PBE+D3(BJ) gives a sheet of HfZrN2I2 (R3m) (3 layers) (remark: doubtful) an E_vac − E_CBM of 4.18 eV.
DFT-PBEsol gives the In₅P₃As₂ (100) surface (I4̄m2) (8.4 Å slab) an E_vac − E_CBM of 4.02 eV.
DFT-PBEsol gives the (110) surface of rutile GeO2 (P42/mnm) (9.4 Å film) an E_vac − E_CBM of 6.44 eV.
PBE0@PBE gives the γ-stannous fluoride (001) surface (8.2 Å slab) an E_vac − E_CBM of 1.48 eV.